Calculated properties

V5Pb [Cmmm] by MACE-MPA-0 (machine-learned potential) => lowest optical phonon at the zone centre (negative if imaginary) 80.49 cm⁻¹